{"compound": "Al₄P₂AsSb", "space_group": "Amm2, orthorhombic", "system": "+0.75% (001) biaxial strain", "method": "HSE12", "theoretical energy band gap [eV]": 1.37}
{"compound": "Zr₃Pt₂RhZn₃ intermetallic", "space_group": "P6̄2m, hexagonal", "method": "HSE06", "electronic density of states near the Fermi level (within about 0.2 eV) [states/eV per atom]": 0.512}
{"compound": "MgHfN₂ (magnesium hafnium nitride)", "space_group": "I4₁/amd, tetragonal", "method": "PBEsol", "unit-cell edge length a [Å]": 4.398, "lattice parameter c [Å]": 9.083, "mass density [g/cc]": 8.724, "nearest-neighbor distance averaged over all atoms [Å]": 2.184}
{"compound": "AlInGa₂O₆ (aluminum indium gallium oxide)", "space_group": "Cm, monoclinic", "method": "rVV10", "remark": "doubtful", "hole effective mass (harmonic mean over directions) [m_e]": 1.598}